First-principles data

Q: What does PBE give for the (110) surface of WGeSi (I4mm, #107) (7.0 Å thin film)?
A: The work function is 4.36 eV.

Experiment gives AlAs (F-43m) a = 5.66 Å (298 K) and a density of 3.76 g/cm³ (zincblende, calculated from lattice parameter).
Task: estimate the PBEsol result for AlAs (aluminium arsenide).
Answer: lattice constant a 5.685 Å, density 3.684 g/cm³, mean distance to the nearest neighbour 2.462 Å and mean distance from Al to its 4 nearest neighbours 2.462 Å

Task: estimate the PET-OMat-S (machine-learned potential) result for CoTiSi (P$\bar{6}$2m, #189).
Answer: volume 13.0 Å³/atom

Task: estimate the HSE06 result for Hg substituting for Li (site 2 of 2) in Li4AgCl5 (R-3m) (1 in 12).
Answer: calculated widest gap near the Fermi level 2.205 eV and calculated gap between filled and empty levels 0.000 eV

Task: estimate the PBEsol result for PtNiAs$_4$ (P2$_1$/c, #14).
Answer: density of states within about 0.4 eV of the Fermi level 0.197 states/eV per atom, shear modulus (Hill average) 78.36 GPa, Young's modulus (Hill average) 198.6 GPa, energy of mixing from PtAs2 and NiAs2 in the Pa-3 structure 16.07 meV/atom, Poisson's ratio (Hill average) 0.267 and longitudinal speed of sound in a polycrystal 5.185 km/s

Task: estimate the r2SCAN result for the (11$\bar{2}$0) surface of Ca$_3$S$_2$Se (P$\bar{6}$m2, #187) (8.0 Å thin film).
Answer: ionization energy 4.82 eV

Q: What does MACE-MPA-0 (machine-learned potential) give for a neutral Se-on-Hg antisite in HgZnSeTe (R3m) (28-atom cell, from the pure elements)?
A: The defect formation energy is 0.74 eV.

Q: What does r2SCAN+D3(BJ) give for W3MoSe3S3Te2 (Pm)?
A: The volume is 20.8 Å³/atom.

Q: What does PBEsol give for the H$_{F}$ defect in rutile-type vanadium difluoride (+0.5% biaxial strain in the (001) plane, 1/16 doping)?
A: The net spin moment of the cell is 24 μB and the largest spin moment on one atom is 2.583 μB.

Q: What does rSCAN give for the Bi$_{Sb}$ defect in a sheet of SnSb$_2$Te$_4$ (on 1 of 8 sublattice sites)?
A: The electron affinity is 4.28 eV.

Q: What does MS2 give for the (100) surface of NaTaO3 (Cmcm) (3.6 Å film)?
A: The ionization energy is 6.63 eV.

Q: What does r2SCAN give for a neutral H interstitial in α-Ti (P63/mmc) (36-atom cell, from the pure elements)?
A: The defect formation energy is -0.52 eV.